Calculated properties

formula  symmetry  case  theory  result
GaAlN$_{2}$  Cm  +0.75% biaxial strain parallel to (100)  AM05  direction-averaged hole mass m$_{h}$ (harmonic mean) 0.554 m0
MgCd4Zn2Te7  Imm2  -1% uniaxial strain along [100]  r²SCAN  direction-averaged hole mass m$_{h}$ (harmonic mean) 0.274 m0; ΔE vs. the undeformed cell 0.538 meV/atom; longitudinal stress in uniaxial tension (+) or compression (−) -0.466 GPa